Simulation summary

PET-OMAD-S (machine-learned potential) run on Y2Sc2Ge2N (space group I4/mmm) finished: modulus of rigidity (Hill average) = 61.97 GPa, E_Hill = 151.8 GPa, elastic stiffness constant C11 = 203.1 GPa, elastic stiffness constant C12 = 49.16 GPa, elastic stiffness constant C13 = 37.97 GPa, elastic stiffness constant C33 = 174.4 GPa
PET-OMAD-S (machine-learned potential) run on LaY₄Se₅ (space group No. 166) finished: modulus of rigidity (Hill average) = 26.47 GPa, E_Hill = 71.33 GPa, elastic stiffness constant C11 = 116.5 GPa, elastic stiffness constant C12 = 47.11 GPa, elastic stiffness constant C13 = 70.97 GPa, elastic stiffness constant C33 = 90.10 GPa
SevenNet-l3i5 (machine-learned potential) run on Mn₂PtNi₉ (space group No. 65) finished: modulus of rigidity (Hill average) = 69.47 GPa, E_Hill = 184.4 GPa, frequency of the highest optical mode at Γ in the computed cell = 265.6 cm^-1, Poisson's ratio (Voigt–Reuss–Hill average) = 0.328, polycrystalline P-wave velocity = 5.180 km/s, polycrystalline transverse sound velocity = 2.623 km/s
DFT (LDA) run on Na₂SnI₄ (space group No. 65) finished: modulus of rigidity (Hill average) = 9.62 GPa, E_Hill = 24.78 GPa, Poisson's ratio (Voigt–Reuss–Hill average) = 0.287, polycrystalline P-wave velocity = 2.609 km/s, polycrystalline transverse sound velocity = 1.425 km/s, θ_D from elastic constants = 146.6 K
PET-MAD-S 1.6 (machine-learned potential) run on YSc₃GeBiTe₂ (space group No. 6) finished: modulus of rigidity (Hill average) = 39.61 GPa, E_Hill = 97.27 GPa, frequency of the highest optical mode at Γ in the computed cell = 235.6 cm^-1, energy relative to the composition-weighted average of Sc₄GeBiTe₂ and Y₄GeBiTe₂ in their P2/m forms = 14.34 meV per atom, Poisson's ratio (Voigt–Reuss–Hill average) = 0.228, polycrystalline P-wave velocity = 4.310 km/s
MACE-MPA-0 (machine-learned potential) run on V₅Ru₆Si (space group No. 65) finished: modulus of rigidity (Hill average) = 61.86 GPa, E_Hill = 170.9 GPa, Poisson's ratio (Voigt–Reuss–Hill average) = 0.381, polycrystalline P-wave velocity = 5.909 km/s, polycrystalline transverse sound velocity = 2.589 km/s, θ_D from elastic constants = 367.1 K
DFT-PBEsol run on Ag₂CdGeSeTe₃ (space group No. 8) finished: modulus of rigidity (Hill average) = 14.62 GPa, E_Hill = 39.81 GPa, Poisson's ratio (Voigt–Reuss–Hill average) = 0.361, polycrystalline P-wave velocity = 3.336 km/s, polycrystalline transverse sound velocity = 1.555 km/s, θ_D from elastic constants = 168.5 K
DFT-PBEsol run on ordered FrBr₀.₈I₀.₂ (space group No. 71) finished: modulus of rigidity (Hill average) = 5.00 GPa, E_Hill = 13.12 GPa, Poisson's ratio (Voigt–Reuss–Hill average) = 0.312, polycrystalline P-wave velocity = 1.901 km/s, polycrystalline transverse sound velocity = 0.994 km/s
PET-OMat-S (machine-learned potential) run on PtPd₄Cu₄ (space group No. 139) finished: modulus of rigidity (Hill average) = 50.81 GPa, E_Hill = 138.1 GPa, elastic stiffness constant C11 = 250.1 GPa, elastic stiffness constant C12 = 101.7 GPa, elastic stiffness constant C13 = 143.4 GPa, elastic stiffness constant C33 = 190.4 GPa
SevenNet-l3i5 (machine-learned potential) run on Co₂PdAl₃ (space group No. 123) finished: modulus of rigidity (Hill average) = 58.32 GPa, E_Hill = 158.6 GPa, elastic stiffness constant C11 = 252.9 GPa, elastic stiffness constant C12 = 157.7 GPa, elastic stiffness constant C13 = 160.9 GPa, elastic stiffness constant C33 = 229.8 GPa
MACE-MPA-0 (machine-learned potential) run on Ca2RuIrO6 (space group C2/m) finished: modulus of rigidity (Hill average) = 64.09 GPa, E_Hill = 168.4 GPa, frequency of the highest optical mode at Γ in the computed cell = 565.9 cm^-1, Poisson's ratio (Voigt–Reuss–Hill average) = 0.314, polycrystalline P-wave velocity = 5.925 km/s, polycrystalline transverse sound velocity = 3.085 km/s
PET-OMat-S (machine-learned potential) run on MnCo₄Ni₈ (space group No. 12) finished: modulus of rigidity (Hill average) = 88.41 GPa, E_Hill = 226.2 GPa, Poisson's ratio (Voigt–Reuss–Hill average) = 0.279, polycrystalline P-wave velocity = 5.703 km/s, polycrystalline transverse sound velocity = 3.156 km/s, θ_D from elastic constants = 471.5 K
DFT-PBEsol run on Ga₂AlAsSb₂ (space group No. 21) finished: modulus of rigidity (Hill average) = 33.41 GPa, E_Hill = 83.96 GPa, Poisson's ratio (Voigt–Reuss–Hill average) = 0.257, Vickers hardness H_V from an empirical formula = 5.044 GPa
MACE-MPA-0 (machine-learned potential) run on InFe₂Co₉N₃ (space group No. 164) finished: modulus of rigidity (Hill average) = 88.72 GPa, E_Hill = 232.3 GPa, frequency of the highest optical mode at Γ in the computed cell = 450.2 cm^-1, energy relative to the composition-weighted average of FeCo₃N and InCo₃N in their Pm3̄m forms = 12.58 meV per atom, Poisson's ratio (Voigt–Reuss–Hill average) = 0.309, polycrystalline P-wave velocity = 6.214 km/s
PET-OMat-S (machine-learned potential) run on BaCu₄P₂ (space group No. 12) finished: modulus of rigidity (Hill average) = 32.45 GPa, E_Hill = 84.16 GPa, Poisson's ratio (Voigt–Reuss–Hill average) = 0.297, polycrystalline P-wave velocity = 4.280 km/s, polycrystalline transverse sound velocity = 2.301 km/s, θ_D from elastic constants = 294.3 K
MACE-MPA-0 (machine-learned potential) run on Zr₄Mo₄Si₃Ge (space group No. 6) finished: modulus of rigidity (Hill average) = 102.7 GPa, E_Hill = 260.2 GPa, frequency of the highest optical mode at Γ in the computed cell = 359.3 cm^-1, energy relative to the composition-weighted average of ZrMoSi and ZrMoGe in their Pnma forms = -0.471 meV per atom, Poisson's ratio (Voigt–Reuss–Hill average) = 0.267, polycrystalline P-wave velocity = 6.648 km/s